GGA-PBE run on NiCu intermetallic [Pm-3m, No. 221] (remark: doubtful: it includes the strain energy of another functional's geometry) finished: energy relative to the P4/nmm phase = 72.76 meV/atom
GGA-PBEsol run on TiCd intermetallic [Pm-3m, No. 221] finished: energy relative to the P4/nmm phase = 133.3 meV/atom
EAM (force field) run on CoNi intermetallic [Pm-3m, No. 221] finished: energy relative to the P4/nmm phase = 48.69 meV/atom
DFT-LDA run on FeSe (iron selenide) [Fm-3m, No. 225] (remark: not the ground state; doubtful: it includes the strain energy of another functional's geometry) finished: energy relative to the P4/nmm phase = 478.1 meV/atom